Simulation summary

[HSE06] PdPtTeSe [P4_22_12, #94]: volume per atom = 22.2 Å3/atom
[r2SCANh] Li5Sc4TaIr4ZnSn5 [I-4, #82]: theoretical band gap = 1.25 eV